{"formula": "monoclinic Li10Ca3O5(BO3)2", "sg": "C2/m", "xc": "r2SCAN", "theoretical density [g/cm3]": 2.50, "energy relative to competing phases [meV atom⁻¹]": 52, "atomization energy per atom [eV atom⁻¹]": 4.98}